Formula  Symmetry  Case  Theory  Remark  Theoretical energy band gap [eV]  lab value
molybdenum disulfide  -  ultrathin sheet  GFN1-xTB (tight binding)  -  1.2  -
SrHfO3  R3m  -  GW (G0W0 from PBE)  -  5.5  SrHfO3 (cubic perovskite, Pm-3m): band gap 6.1 eV
InAgRb₂Br₆  Fm3̄m  -  HSE03  -  1.0  -
cubic antiperovskite Ba₃NAs  -  -  PBE0  -  0.9  -
Hf3ZrO8  Amm2  +2.25% shear strain between [010] and [100]  HSE06@PBE  -  6.3  -
SnSSe  -  ultrathin sheet, -2.4% uniaxial strain along the shortest lattice vector  PBEsol+SOC  -  0.7  -
α-bismuth  -  (0001) biaxial strain, ε = -1%  LDA  -  0.0  unstrained Bi (R-3m): smallest direct gap 0.01 eV (semimetal, gap at L point, approximate)
Bi₂Sb₂S₃Te₃  R3m  +3% (001) biaxial strain, out-of-plane dimension fixed  HSE06  -  0.6  -
MoHfAs₄  Cm  -  PBEsol  -  0.0  -
MnNi3  Pmmm  -  PBEsol  -  0.0  MnNi3 (ordered fcc, Pm-3m): band gap 0 eV (metallic, no gap)
In2TeSe  -  sheet, +1% biaxial strain in its plane  r2SCAN  -  1.7  -
Ga₃PAs₂  P3m1  +1.5% [0001]/[11̄00] shear strain  HSE06@PBE  -  1.3  -
wurtzite aluminum arsenide  -  -  GW (G0W0 from PBE)  -  2.4  AlAs (F-43m): band gap 2.17 eV (300 K, indirect)
VNbO₅  Pmn2₁  ε_[010] = -1%, uniaxial  r2SCAN  -  2.0  -
L10 PdMn  P4/mmm  +1.5% [100]/[001] shear strain  SCAN  -  0.0  -
Nb₂ScCsO₇  P4/mmm  -  r2SCAN  -  1.5  -
SiGe  P3̄m1  ε_[0001] = -3%, uniaxial  GW (G0W0 from PBE)  doubtful: the step to a band edge, which was taken from another method's bands, may not hold here  0.6  Si0.5Ge0.5 (alloy, amorphous): optical gap 1.45 eV (film, hydrogenated a-Si,Ge:H, about 50 at.% Ge, glow discharge, Tauc plot)
TiHfCaSrO₆  F4̄3m  at the lattice parameters of SrCaHfZrO₆  revTPSS  -  2.4  -
HfO2  P42/nmc  -  GW (G0W0 from PBE)  -  6.3  HfO2 (phase not stated): band gap 5.6 eV (approximate, gate dielectric)
stannite silver zinc tin sulfide  -  -  optB88-vdW  doubtful: the gap is so narrow that the bands may be crossed or inverted  0.1  -
AlBNP  P6̄m2  -  LDA  doubtful: the gap is so narrow that the bands may be crossed or inverted  0.1  -
BiSbSe₂Br₂  P2₁/m  at the lattice parameters of BiSbSe₂I₂  HSE06  -  1.9  -
Sc₂Se₂Te  I4̄m2  -  GW (G0W0 from PBE)  doubtful: the step to a band edge, which was taken from another method's bands, may not hold here  1.1  -
Ta3Mo3N4  P4mm  -  vdW-DF  -  0.0  -